Simulation summary

* BaSr2Mg2Cu2P4 in P-3m1, (0001) slab: DFT-r2SCAN γ_surf 0.77 J/m2
* Ga3SeS2 in Cmcm: DFT-HSE06 formation energy -0.74 eV/atom
* ZnAlCrSe4 in Imma: DFT-r2SCAN maximum on-site magnetic moment 2.90 μ_B, magnetisation μ_0M 0.00 T, ferromagnetic stabilization energy relative to the lowest competing magnetic order -9 meV per magnetic atom
* Ca2La3N4 in C2/m, (31-2) surface: DFT-r2SCAN work function Φ 2.27 eV
* C14 Laves phase MgZn2, (10-10) slab: DFT-r2SCAN work function Φ 3.99 eV
* K2ZnZrSe4 in C2/m: r2SCAN+rVV10 formation energy -1.38 eV/atom
* KHf2N3 in I4/mmm, species: K N2, start: crystal: DFT-r2SCAN gravimetric potassium release capacity 8.9 %, theoretical gravimetric N2 release capacity 9.6 %
* Lu6Pd16In7 in Fm-3m: DFT-r2SCAN mass per unit volume 10.82 g/cm3, decomposition energy (negative if stable) 72 meV per atom, E_coh 4.50 eV/atom, electronic DOS g(E_F) 0.45 per eV per atom
* Cu5Sn4 in C2, slab: large: DFT-r2SCAN r²SCAN ΔE_ads(H) 0.04 eV, r²SCAN adsorption energy difference ΔE_H − ΔE_CO 0.87 eV
* vacancy-ordered double perovskite cesium hexaiodotellurate: DFT-HSE06 theoretical minimum direct band gap 2.22 eV
* KAgCO3 (silver potassium carbonate) in Ibca: DD-r2SCANH with spin-orbit coupling theoretical bandgap energy 5.31 eV
* Y2V2O7 in Fd-3m, bands: r2scan: DFT-r2SCAN frontier d-band width W 1.32 eV, largest transfer integral within the frontier d-band manifold 0.194 eV, energy spread of the frontier d-orbital levels 0.29 eV